Computed values

compound & symmetry & system & functional & remark & result \\
\hline
Ba6 Pt1 Sb2 & P31m & substitutional Ge impurity at the Sb site (Ge_Sb), substituted fraction x = 1/6 & PBEsol & - & density of states N(E) averaged over approximately EF ± 0.4 eV 0.879 states/eV per atom \\
cubic spinel trigermanium tetranitride & - & substitutional Re impurity at the Ge site (Re_Ge) (6-fold site), substituted fraction x = 1/12 & r2SCAN & - & calculated largest gap near EF 0.356 eV; calculated HOMO-LUMO gap 0.356 eV \\
Pt3NiCuAl3 & R3 & neutral Pt-on-Al antisite, 32-atom cell & HSE06 & - & density of states N(E) averaged over approximately EF ± 0.4 eV 0.300 states/eV per atom \\
Ti4BTe2 & I4/m & neutral B interstitial, 28-atom cell & r2SCAN+SOC & - & density of states N(E) averaged over approximately EF ± 0.4 eV 0.654 states/eV per atom \\
Cd2 Te3 Zn1 & C2 & (100) slab, film thickness 20.2 Å & HSE06 & - & surface energy per unit area 0.25 J/m2 \\
double perovskite barium holmium tantalate & - & (110) slab, film thickness 11.9 Å & PET-OMat-S (machine-learned potential) & - & surface energy per unit area 1.22 J/m2 \\
Cu1 Ga2 La1 Zn1 & I-4m2 & substitutional Co impurity at the Cu site (Co_Cu), substituted fraction x = 1/5 & r2SCAN & - & unit cell dimension a 4.295 Å; c lattice constant 10.26 Å; average distance from the dopant site to its 4 nearest neighbors 2.487 Å; change in average atomic volume -0.014 % \\
Ir4 Mo5 Rh1 & P4/mmm & substitutional W impurity at the Mo site (W_Mo) (site 2 of 3), 4% W substitution & PBEsol & - & density of states N(E) averaged over approximately EF ± 0.4 eV 0.610 states/eV per atom \\
Fe1 Pt2 W1 & P4/mmm & substitutional Mo impurity at the W site (Mo_W), substituted fraction x = 1/8 & PBEsol & - & unit cell dimension a 2.716 Å; c lattice constant 7.734 Å; average distance from the dopant site to its 12 nearest neighbors 2.747 Å; change in average atomic volume -0.179 % \\
Mg3Zn3S5Se & Cm & - & HSE12 & - & electron effective mass m* 0.22 m0 \\
N8 Nb3 Ti1 Zr3 & R-3m & neutral Zr vacancy (V_Zr), 30-atom host supercell & HSE12 & - & density of states N(E) averaged over approximately EF ± 0.4 eV 0.147 states/eV per atom \\
K2 Li1 Na3 Ni2 O4 & C222 & - & HISS & - & net magnetization 0.17 μ_B/atom \\
FeCoSb4 & P2/m & neutral Co-on-Fe antisite, 24-atom cell, from the pure elements & MACE-MPA-0 (machine-learned potential) & - & E_f -0.37 eV \\
Ba1 Pd2 Sb2 & P4/nmm & (100) slab, film thickness 4.7 Å & PET-OMat-S (machine-learned potential) & - & surface energy per unit area 0.48 J/m2 \\
Ba1 Rh2 Zn1 & R-3m & (11-20) slab, film thickness 6.6 Å & HSEsol & - & calculated energy gap 0.00 eV \\
Co4 Ge1 Mn2 Si1 & P4/mmm & - & BEEF-vdW & - & density of states N(E) averaged over approximately EF ± 0.4 eV 0.342 states/eV per atom; spin polarization near the Fermi level 77.65 %; highest spin moment of any atom 3.079 Bohr magnetons \\
Ag2MnCr2S6 & C2/m & (110) surface, 10.1 Å film & PET-OMat-S (machine-learned potential) & - & surface energy per unit area 0.62 J/m2 \\
Ag1 Co3 & P-6m2 & - & WC & - & density of states N(E) averaged over approximately EF ± 0.2 eV 0.976 states/eV per atom; mean Fermi velocity ⟨vF⟩ 2.844 10⁵ m/s; spin polarization near the Fermi level -64.58 %; highest spin moment of any atom 1.623 Bohr magnetons \\
NiBi2F8 & C2/m & sheet, 2 layers & LDA+U & not the ground state & highest spin moment of any atom 1.803 Bohr magnetons \\
Br2 H1 K1 & I4/mcm & - & r2SCAN & - & calculated largest gap near EF 5.211 eV; calculated HOMO-LUMO gap 5.211 eV \\
Al3 Ni2 Pd1 Zr3 & P-62m & - & PBEsol & - & volume per atom 16.2 Å³/atom \\
IrRhNi2Al4 & - & (11-20) film, about 8 Å thick ({110} on the underlying cubic axes), with Ga for the outermost Al & PBEsol & - & work function φ 4.93 eV \\
Br1 Fe1 O3 Sr2 & P4/nmm & 2D form, 1-layer & r2SCAN+D3(BJ) & - & density of states N(E) averaged over approximately EF ± 0.2 eV 0.073 states/eV per atom; spin polarization near the Fermi level -15.23 %; highest spin moment of any atom 3.991 Bohr magnetons \\
As1 Nb2 Ti1 & P1 & neutral Nb on the As site (Nb_As), 32-atom host supercell & r2SCAN & - & mean radial displacement of the defect's first coordination shell (positive outward) 0.043 Å; largest displacement of a host atom 0.220 Å \\